Computed values

Within G0W0@ωB97X-D3(BJ)//ωB97X-D3(BJ), gaseous Ni(MeCp) (name: (methylcyclopentadienyl)nickel) (remark: not checked against measurements) is found to have an ionisation energy of occupied level 13, counted from the highest, degenerate levels grouped of 10.4 eV, an ionisation energy of occupied level 14, counted from the highest, degenerate levels grouped of 12.1 eV, an ionisation energy of occupied level 15, counted from the highest, degenerate levels grouped of 12.4 eV, an ionisation energy of occupied level 16, counted from the highest, degenerate levels grouped of 12.6 eV, an ionisation energy of occupied level 17, counted from the highest, degenerate levels grouped of 13.0 eV and an ionisation energy of occupied level 18, counted from the highest, degenerate levels grouped of 13.0 eV.
Within ωB97M-V//ωB97X-D3(BJ), gaseous Co(NH2)(iPr-amd) (name: amido(N,N'-diisopropylacetamidinato)cobalt) (remark: not checked against measurements) is found to have a vertical electron affinity EA_v of 0.12 eV, an electron affinity E(optimized neutral) − E(optimized anion) of 0.45 eV and a first VDE of the corresponding monoanion of 0.99 eV.
Within r2SCAN+rVV10, a short-circuited IrO<sub>2</sub>(100)/Hf<sub>0.5</sub>Zr<sub>0.5</sub>O<sub>2</sub>(001)/IrO<sub>2</sub>(100) capacitor with a polar Pca2_1 film and O-terminated electrodes (8 cation planes thick, ordered alloy, rutile IrO2 strained to fit the film, abrupt single-domain model, polarization counted from cubic fluorite, with 1/2 O removed and 1/2 F added for each outermost cation at its top interface, polarized away from the top interface) (remark: not checked against measurements; the reference film became distorted at an interface; includes any change in the interface's reconstruction) is found to have an energy change from the stoichiometric interface (relative to O2 and F2 at 0 K, uncorrected) of -1.52 eV per O replaced.
An F atom (in F4W; bonded to W, and to Al of the surface; one of 2 alike) of the adsorbed product of the step WF5* → WF4* + F* (earlier: WF6 dissociates at its bond to F) on pristine (0001) facet of α-phase Al<sub>2</sub>O<sub>3</sub> (coverage 0.73 per nm²) was studied in HSE06 ΔSCF on r2SCAN+rVV10 geometries (remark: not checked against measurements; the product may have lower forms), where its F 1s XPS chemical shift referenced to the F atom bonded to W in the free WF<sub>6</sub> molecule equals -1.72 eV.
Within r2SCAN+rVV10, the reaction GeH3CH3(g) → GeH2CH3* + H* (dissociative adsorption; GeH2CH3 goes to the Si rest atom and H to the Si adatom) at an adatom and the nearest rest atom (bare Si and bare Si) on clean Si(111)-(2×2) with adatoms (1.54 nm² cell) is found to have a length of the newly formed Ge-Si bond in the product of 2.39 Å and a length of the newly formed H-Si bond in the product of 1.50 Å.
An O atom (bonded to 3 Ga at 1.83 to 1.91 Å) in amorphous Ga-Zn-O with Ga:Zn = 5:1 (defect-free, quenched sample 8) was studied in r2SCAN with semicore states (remark: such values missed their lab check; a learned potential made the glass), where its ¹⁷O QCC (C_Q) equals 5.47 MHz.
An O atom (in C5H7O; bonded to C, and to 3 Ti of the surface) of reacted acetylacetone (enol) (split into C5H7O (on Ti), O (on Ti) and H (on Ti)) on bare Ti(0001) (coverage 0.84 per nm²) was studied in RPBE ΔSCF on r2SCAN+rVV10 geometries (remark: not checked against measurements; other products may be lower), where its core-level O 1s binding-energy shift (relative to O bonded to C in gaseous Hacac, after adding the adsorbate-free surface's work function) equals -1.21 eV.
Within PBEsol ΔSCF on r2SCAN+rVV10 geometries, a Cl atom (bonded to Zr, and to Ti of the surface; one of 3 alike) of intact adsorbed ZrCl4 on clean anatase TiO<sub>2</sub>(101) (coverage 0.86 per nm²) (remark: its lab check passed, but had no case like this) is found to have a Cl 2p3/2 binding energy (referenced to the vacuum level of the adsorbate-free surface, calibrated to one measured line) of 203.80 eV.
Within HSE06, the Al–Ga complex (AlGe–GaGe) in rutile germanium dioxide (No. 136) (in its lowest form at each charge) (remark: not checked against measurements) is found to have an Ω<sub>rel</sub> for q = -1 with E<sub>F</sub> at the valence-band maximum of 3.2 Å3 and a relaxation volume of the defect with charge -1, electron chemical potential at the CBM of -5.2 Å3.
a Ge dangling bond (backed by three O) near the interface of GeO2 on Ge(001) (3.7 Å into the amorphous GeO2 from interface 2, total charge 0, reaction: Ge-H + NH3 → Ge-NH2 + H2) was studied in r2SCAN (remark: one path at one site in one model; the bonds that change differ from those named; more than one step, with one saddle converged; not checked against measurements), where its forward energy barrier equals 1.27 eV.
Within PBEsol, the step along [3-31] on the (110) surface of WSi2 (C11b structure, unreconstructed, one layer high, from the vicinal (5 4 -3) surface with terraces 10.2 Å wide) is found to have a decrease in step formation energy per step period upon structural relaxation of 303 meV, an excess broken bonds over the flat terrace per repeat unit of the step edge (bond length ≤ 3.13 Å) of 6, a periodicity L along the step direction of 7.84 Å and a step height h of 2.27 Å.
Ge on Ga's site next to Mg on Ga's site in β-Ga2O3 (C2/m) (charge +1, spin 1/2, on the Ga site with 4 O at a mean 1.84 Å and the Ga site with 6 O at a mean 2.00 Å, about C1 symmetry, nucleus: O with 3 Ga at 1.91 to 2.04 Å, 2.34 Å from the atom with the most spin) was studied in HSE06, where its isotropic ¹⁷O hyperfine constant A<sub>iso</sub> equals -71.2 MHz, its electron–nuclear dipolar coupling constant T for ¹⁷O (A∥ = A<sub>iso</sub> + 2T) equals -62.4 MHz, its e²qQ/h for ¹⁷O equals -2.32 MHz, its quadrupole asymmetry parameter equals 0.15, its site spin magnetisation (Voronoi-cell integration) equals 0.380 electrons and its site-projected net spin of s character (PAW sphere) equals 0.011 electrons.
One NH3 molecule in amorphous As<sub>2</sub>Se<sub>3</sub> network was studied in rev-vdW-DF2 on r2SCAN+rVV10 geometries (remark: not checked against measurements; a learned potential made the glass; in some cells one of the path's saddles is unconfirmed, so the barrier may be too low, or a lower path may be missing), where its overall permeation barrier along the optimal minimum-energy path (MEP) through the glass, referenced to the isolated gas species (5-cell median) equals 0.27 eV.
Within r2SCAN, a Ga atom (with a share of the trapped electrons; neighbours O at 1.94, 1.95 and 1.97 Å; nearest metal Zn at 2.44 Å; 1.47 Å from the defect) at an O vacancy with one H 3.4 Å away (charge -1; as H on metal; the missing O was bonded to 3 In and 1 Ga; the metals nearest to the vacant site are Ga at 1.5 Å, Zn at 1.9 Å, Ga at 2.2 Å, Zn at 3.2 Å and Ga at 3.3 Å) in amorphous form of InGaZnO<sub>4</sub> (remark: a learned potential made the glass; metals trap two of the electrons, and in HSE06 such forms are almost never as stable as charge +1) is found to have a Δn<sub>s</sub> in the atomic sphere relative to the same atom without the defect of 0.11.
the elementary step Si<sub>3</sub>H<sub>8</sub>* → SiH<sub>3</sub>SiH<sub>2</sub>SiH<sub>2</sub>* + H* on RuSi(110) (CsCl structure, Ru/Si termination) precovered with 12.3 F nm⁻² (0.97 nm² cell) was studied in r2SCAN+rVV10//rev-vdW-DF2 (remark: the same calculation in rev-vdW-DF2 missed its lab check on clean surfaces' barriers; the layer has a lower arrangement that the search missed; the surface itself rearranges; counts from the reactant's rearranged layer; may include a further rebuilding of the surface; the clean surface was searched harder than the layer), where its difference in gas-referenced transition-state energy between the covered and clean surfaces (covered − clean) equals 2.51 eV.
The band of the Ge-H stretch of GeH bonded to three Ge (one mode per cell) at the reacting site after the step AsH3(g) → AsH2* + H* (at the two atoms of one dimer (bare Ge and bare Ge)) on bare Ge(001) slab with the (2×1) reconstruction (2.6 nm² cell) was studied in rev-vdW-DF2 (remark: the product may have lower forms), where its mean bond length ⟨r⟩ of the stretching bonds equals 1.559 Å.
Al(CH<sub>3</sub>)<sub>2</sub>Cl* → Al(CH<sub>3</sub>)Cl* + CH<sub>3</sub>* on Cl-precovered (6.6 nm⁻²) Al/Co-terminated CoAl(110) (0.91 nm² cell) was studied in rev-vdW-DF2 (remark: this method missed its lab check on clean surfaces' barriers; the program warned about an electronic state; the layer rearranges into a higher form than its reference, and a lower one may exist; it binds differently on the clean surface), where its difference in gas-referenced transition-state energy between the covered and clean surfaces (covered − clean) equals 1.31 eV.
a dangling bond of Si3≡Si• type near the Si(001)/Al<sub>2</sub>O<sub>3</sub> interface (0.9 Å into the Si from interface 1, the upper (001) face of Si against Al2O3, total charge 0, reaction: Si-H + NH3 → Si-NH2 + H2) was studied in r2SCAN+rVV10 (remark: one path at one site in one model; an end point may not be fully relaxed; the path dips below its start; not checked against measurements), where its energy change of the reaction (products minus reactants) equals -0.58 eV.
single-layer SnSe<sub>2</sub> stacked on polar single-layer In<sub>2</sub>S<sub>3</sub> with the α-In<sub>2</sub>Se<sub>3</sub> structure (1×1 on 1×1 cells, the polar layer strained to fit, as the polar layer's dipole switches from away from SnSe2 to toward it) was studied in rev-vdW-DF2 (remark: not checked against measurements; sensitive to the choice of valence shells), where its ΔE equals 1.02 meV Å⁻².
Within r2SCAN+rVV10, a shorted capacitor of wurtzite Al0.67Sc0.33N (0001) on Pt(111) and under W(110) (8 cation planes thick, ordered alloy with zigzag chains of the rarer cation, fcc Pt and bcc W strained to fit the film, abrupt single-domain model) (remark: not checked against measurements; an electrode reconstructed; such voltages were far off in lab checks, mostly with the wrong sign) is found to have a built-in voltage V<sub>bi</sub> (top minus bottom electron barrier, D = 0) of -0.76 V.
polar orthorhombic (Pca21) ZrO2 with uncompensated vacancies on 1.56% of the O sites ((111) film at +2% biaxial strain, Zr32O63 cell, uniform polarization reversal with the polar and spacer layers swapping roles) was studied in r2SCAN (remark: the same calculation in r2SCAN+rVV10 missed its lab check; real films switch at far lower fields), where its E<sub>c</sub>,int from the path's maximum slope, forward direction equals 7.1 MV/cm and its theoretical intrinsic coercivity from the steepest slope of the polarization-reversal path, backward equals 5.5 MV/cm.
a complex of a Ga vacancy and 3 added H near the a-SiO<sub>2</sub>/a-InGaZnO<sub>4</sub> interface (2.6 Å into the amorphous InGaZnO4 from interface 1) was studied in HSE06 (remark: one site in one model; includes a wider rearrangement of the stack; not checked against measurements), where its energy gained by binding 3 separate interstitial H atoms from 6.0 Å into a-InGaZnO<sub>4</sub> (positive if bound), E<sub>F</sub> at the middle of the a-InGaZnO<sub>4</sub> band gap equals 1.23 eV and its E<sub>B</sub> (bound if positive) relative to 3 separate interstitial H atoms at 6.0 Å in a-InGaZnO<sub>4</sub>, for E<sub>F</sub> = E<sub>CBM</sub>(a-InGaZnO<sub>4</sub>) equals 1.93 eV.
a MoS<sub>2</sub> multilayer of 6 layers stacked AbA CaC AbA BcB AbA BcB (sites lettered from the bottom, anions in capitals) was studied in LDA (remark: not checked against measurements), where its electrostatic potential offset of layer 2 relative to layer 1 (averaged over each layer's atoms, layers labelled from the bottom) equals 95.0 mV, its electrostatic potential offset of layer 3 relative to layer 2 (averaged over each layer's atoms, layers labelled from the bottom) equals -81.5 mV, its electrostatic potential offset of layer 4 relative to layer 3 (averaged over each layer's atoms, layers labelled from the bottom) equals -80.6 mV, its electrostatic potential offset of layer 5 relative to layer 4 (averaged over each layer's atoms, layers labelled from the bottom) equals 79.0 mV and its electrostatic potential offset of layer 6 relative to layer 5 (averaged over each layer's atoms, layers labelled from the bottom) equals -95.0 mV.
Within HSE06 on r2SCAN geometries, an interstitial Co atom in hydrogenated amorphous carbon (a-C:H) containing 36 at.% H (mean over cells' lowest sites) (remark: not checked against measurements; the glass is a bond-switching model; charge or spin leaves the guest in some cells) is found to have a (+1/0) defect level above the top of the valence band of 1.04 eV.
the reaction Mo(CH2CHCH2)Cp(CO)2* → Mo(CH2CHCH2)Cp(CO)* + CO* on Mo(321) precovered with 10.8 O per nm² (1.67 nm² cell) was studied in optB88-vdW//rev-vdW-DF2 (remark: the same calculation in rev-vdW-DF2 missed its lab check on clean surfaces' barriers; an adsorbed state may be short-lived; it may split as it lands; the barrier may be far too high, as the path may not begin at the reactant's lowest pose; the saddle has no imaginary mode on a rigid slab), where its E<sub>a</sub> from the adsorbed reactant equals 1.70 eV.
the reaction SiI* + H* → HI* + Si* on Co/Si-terminated CoSi2(110) was studied in rev-vdW-DF2 (remark: not checked against measurements), where its reaction energy relative to isolated adsorbed species, without coadsorbate interactions equals 1.31 eV.
An O atom (bonded to 2 Ga and 2 Zn; 2.66 Å from the defect) at an O vacancy with one H 4.0 Å away (charge -1; as H on metal; the missing O was bonded to 2 Ga and 2 Zn; the metals nearest to the vacant site are Ga at 1.3 Å, Zn at 1.8 Å, Zn at 2.1 Å, Zn at 3.2 Å and Zn at 3.4 Å) in amorphous Ga-Zn-O with Ga:Zn = 1:1 was studied in HSE06 on r2SCAN geometries (remark: such values missed their lab check; a learned potential made the glass; metals trap two of the electrons), where its ¹⁷O QCC (C_Q) equals 2.80 MHz.
Within PW6B95-D3(BJ)//ωB97X-D3(BJ) (ωB97X-V for some structures), the encounter complex of ReCl<sub>5</sub> and CH<sub>3</sub>CH(CH<sub>3</sub>)OH in the gas-phase protolysis yielding Re(CH<sub>3</sub>CH(CH<sub>3</sub>)O)Cl<sub>4</sub> and HCl (triplet) (remark: not checked against measurements; strong spin-orbit coupling is left out) is found to have a ΔH(298 K) relative to separated reactants of -75.0 kJ/mol.
Within HSE06, the Ge–O complex (Ge<sub>La</sub>–O<sub>i</sub>) in hexagonal lanthanum oxide (No. 164) (charge +2, spin 1/2, about C1 symmetry, nucleus: O with 4 La at 2.35 to 2.41 Å and 1 O at 2.57 Å, 2.57 Å from the atom with the most spin) (remark: the sign means little, as η is near 1) is found to have an e²qQ/h for ¹⁷O of -0.35 MHz and a quadrupole asymmetry parameter of 0.98.
Within HSE06, Ni on Zr's site in monoclinic ZrO2 (P21/c) (net spin 1 μB at charge +1 and 2 μB at charge 0) (remark: the same atoms are lower as another defect) is found to have a ΔQ (+1/0) of 2.02 amu^½ Å and a max. atomic displacement, +1/0 of 0.28 Å.
the reaction of HfFI<sub>3</sub> with HI to form HfI<sub>4</sub> and HF in the gas phase was studied in r2SCAN-D4//ωB97X-D3(BJ) (remark: the same calculation in ωB97M-V missed its lab check on activation energies; the saddle lies below the separated products), where its enthalpic barrier at 298 K from infinitely separated reactants along the singlet reaction path equals 36.8 kJ/mol.
A Sn-on-S substitution (SnS) in Ge<sub>4</sub>Se<sub>3</sub>S (No. 2) (an ordered alloy) was studied in HSE06, where its (+2/0) defect level above the top of the valence band equals 0.35 eV and its (+2/0) defect level below the bottom of the conduction band equals 1.12 eV.